First-principles data

We ran r²SCAN on an N dangling bond (back-bonded to two Si atoms) with added H near the Si₃N₄/Si(001) interface (depth in a-Si₃N₄ = 3.1 Å, relative to interface 1) (remark: one site in one model; a lower structure may be missing; not checked against measurements) and found that its binding energy (positive if bound) relative to interstitial H 4.3 Å into the amorphous Si3N4 (Fermi level at the VBM of Si) is 1.68 eV, its binding energy (positive if bound) relative to interstitial H 4.3 Å into the amorphous Si3N4 (Fermi level at mid-gap of Si) is 1.68 eV and its binding energy (positive if bound) relative to interstitial H 4.3 Å into the amorphous Si3N4 (Fermi level at the CBM of Si) is 1.68 eV.